First-principles data

* clean (110) surface of molybdenum, surface Mo atom (bonded to 10 Mo, and to C of the adsorbate; level with the adsorbate-free surface's top heavy atom; one of 2 alike) beside intact adsorbed thiophene, adsorbate coverage of 0.89 per nm²: r2SCAN ΔSCF on r2SCAN+rVV10 geometries (remark: its lab check passed, but had no case like this; at best metastable, as a reacted form is lower) Mo 3d5/2 XPS peak position on a Fermi-referenced binding-energy scale calibrated with one measured line 227.74 eV, ΔEB(Mo 3d5/2) relative to the substrate line -0.16 eV, Mo 3d5/2 CLS in the initial-state approximation, relative to the substrate peak -0.05 eV, screening component of the substrate-referenced molybdenum 3d5/2 binding-energy shift -0.11 eV